{"formula": "Nb2Au", "sg": "I4/mcm, tetragonal", "xc": "GGA-PBEsol", "K_0 [GPa]": 200}
{"formula": "NaAuC2", "sg": "P4/mmm, tetragonal", "xc": "GGA-PBEsol", "formation energy [eV/atom]": 0.32}
{"formula": "TiCoGe", "sg": "P-62m, hexagonal", "case": "+3.6% biaxial strain parallel to (0001), zero out-of-plane strain", "xc": "BEEF-vdW", "remark": "doubtful: the average over energy may be far from the value at the Fermi level itself, and can even change the other way", "electronic DOS in a window of about ±0.2 eV centered on the Fermi energy [states/eV per atom]": 0.847}
{"formula": "CoPtNi2", "sg": "P4/mmm, tetragonal", "xc": "GGA-PBEsol", "polycrystalline longitudinal sound velocity [km s⁻¹]": 5.434, "polycrystalline transverse sound velocity [km s⁻¹]": 2.930, "θ_D from the mean sound velocity [K]": 428.8}
{"formula": "Sr2Ag2PAs", "sg": "P-6m2, hexagonal", "xc": "PET-MAD-S 1.6+D3(BJ) (machine-learned potential)", "remark": "without LO-TO splitting", "highest Γ-point phonon frequency [1/cm]": 220}
{"formula": "TiW3CN3", "sg": "Pmm2, orthorhombic", "xc": "HSE", "volume [Å3/atom]": 9.9}
{"formula": "MgBi4O8", "sg": "P-1, triclinic", "case": "(001) biaxial strain, ε = +1%", "xc": "HSE", "min. optical phonon freq. at Γ (imag. as negative) [1/cm]": 30.73}
{"formula": "Mg2SeTe", "sg": "R-3m", "case": "+0.5% uniaxial strain along [1-100]", "xc": "HSE", "volume [Å3/atom]": 23.2}
{"formula": "AlTe", "sg": "Fm-3m", "xc": "LDA", "electronic DOS in a window of about ±0.4 eV centered on the Fermi energy [states/eV per atom]": 0.371}
{"formula": "MnZnP2O7", "sg": "C2, monoclinic", "xc": "HISS", "calculated band-gap energy [eV]": 5.88}
{"formula": "La3Pb2Ga", "sg": "P-3m1, trigonal", "xc": "GGA-PBEsol", "formation energy [eV/atom]": -0.53}
{"formula": "WOCl4", "sg": "I4, tetragonal", "case": "(001) biaxial strain, ε = -1%", "xc": "LDA", "ΔE vs. the undeformed cell [meV atom⁻¹]": 0.587, "average in-plane normal stress (+ tensile, − compressive) [GPa]": -0.484}